DFT results

## Mn substituting for Si at the (101) twin boundary in C54 TiSi2, 1.24 solute atoms per nm², with a the shortest axis and c the longest
PBEsol + Landauer transport results
remark: the same calculation in r2SCAN missed its lab check on pure metals' clean boundaries; what a magnetic solute adds depends strongly on the functional; may not be converged
specific resistance added to the clean boundary's: 0.203 fΩ m²
specific resistance: 1.17 fΩ m²
mean electron reflection probability: 43.0 %
Landauer conductance per area: 0.3664 ×10¹⁵ S/m²

## interstitial chlorine in the subsurface region of stepped Ru(10-15), 1.0 Cl atoms/nm², most stable site 2.15 to 4.3 Å deep
rev-vdW-DF2 results
remark: metastable, as a structure with a displaced host atom lies over 1 eV lower
vibrational frequency of Cl in the fixed host (lowest of three modes): 401 cm⁻¹
vibrational frequency of Cl in the fixed host (middle of three modes): 409 cm⁻¹
vibrational frequency of Cl in the fixed host (highest of three modes): 548 cm⁻¹